{"compound": "bare Mo(110)", "system": "surface Mo atom (bonded to 10 Mo, and to C of the adsorbate; level with the adsorbate-free surface's top heavy atom; one of 2 alike) beside the adsorbed product of the step InMe3 → InMe2* + Me*, coverage 0.89 per nm²", "method": "r2SCAN+rVV10", "remark": "the product may have lower forms", "shortest Mo–Mo bond [Å]": 2.64, "upper end of the Mo–Mo bond-length range [Å]": 3.20, "bond length between surface Mo and adsorbate C [Å]": 2.28}